Compound; System; Theory; Remark; Core-level Sb 3d5/2 binding-energy shift (relative to Sb bonded to 3 Si in gaseous Sb(SiMe3)3) [eV]; Final-state (screening) part of the Sb 3d5/2 shift (relative to Sb bonded to 3 Si in gaseous Sb(SiMe3)3) [eV]
low-cristobalite SiO2 (101) facet terminated by single silanols at 4.9/nm²; "Sb atom (in C6H18BiClSbSi2; bonded to 2 Si and Bi) of the adsorbed product of the step O-BiCl2* + Sb(SiMe3)3 → O-BiCl(Sb(SiMe3)2)* + SiMe3Cl (earlier: BiCl3 binds at O-H and loses Cl as HCl), θ = 0.61 nm⁻²"; r2SCAN ΔSCF on r2SCAN+rVV10 geometries; "not checked against measurements; the product may have lower forms; less sure, as electrons probably drifted into a level that the hole pulls down"; 0.19; -0.81